Calculated properties

- Li2MgPb (F-43m): r2SCAN mass density 5.03 g/cm3, energy relative to competing phases -36 meV per atom, cohesion energy 2.26 eV atom⁻¹, DOS at E_F 0.08 per eV per atom
- BaLaFe2O6 (P4/mmm): r2SCAN+U E_f -2.51 eV atom⁻¹
- silver iron sulfide (R3m, No. 160): r2SCAN mass density 4.52 g/cm3, energy relative to competing phases 118 meV per atom, cohesion energy 3.69 eV atom⁻¹; vs expt.: AgFeS2 (chalcopyrite, I-42d): density 4.53 g/cm³
- thallium(I) fluoride (P6_3/m, No. 176): DD-RSH-CAM with spin-orbit coupling calculated electronic band gap 4.65 eV
- Na3CuF6 (P21/c): PBE largest site-resolved magnetic moment 1.11 μ_B, saturation magnetization 0.18 T, lowest energy among non-FM spin configurations, referenced to FM 0.0 meV per magnetic atom
- K2Os2O9 (R-3, No. 148): r2SCAN mass density 4.54 g/cm3, energy relative to competing phases 78 meV per atom, cohesion energy 4.59 eV atom⁻¹
- FeAl2Si2 (P4bm, No. 100): a learned potential, on a structure that the potential relaxed and DFT didn't equilibrium volume V_0 from ML force field relaxation only (no DFT relaxation) 14.02 Å³/atom, formation energy from a machine-learning potential on its own relaxed structure without DFT relaxation 0.037 eV atom⁻¹, ΔE_MLIP vs. competing phases (MLIP-relaxed, not DFT-relaxed) 261 meV per atom
- ordered Zr0.5Ti0.5NiSn (R3m, No. 160): r2SCAN calculated minimum direct band gap 1.02 eV
- NaAgMoO4 (I2_12_12_1, No. 24): r2SCAN mass density 4.09 g/cm3, energy relative to competing phases 43 meV per atom, cohesion energy 4.72 eV atom⁻¹
- YCoC2 (Cc, No. 9): r2SCAN E_f -0.39 eV atom⁻¹
- ordered Cs0.75Li0.25Au (Pmmn, No. 59): r2SCAN magnetic moment per atom 0.00 Bohr magnetons per atom
- Li2AgAlP2 (P-4m2, No. 115): r2SCAN magnetic moment per atom 0.00 Bohr magnetons per atom
- KLa3P2S2 (R-3m, No. 166): r2SCAN+rVV10 calculated electronic band gap 0.91 eV
- SrLu2SnO6 (P21): r2SCAN mass density 8.21 g/cm3, energy relative to competing phases 56 meV per atom, cohesion energy 6.19 eV atom⁻¹
- manganese trichloride (C2/m, No. 12): r2SCANh r2SCANh band gap 1.82 eV, minimum direct gap minus fundamental gap from r2SCANh 0.03 eV
- SrMgH4 (Cmc2_1, No. 36): r2SCANh calculated electronic band gap 3.81 eV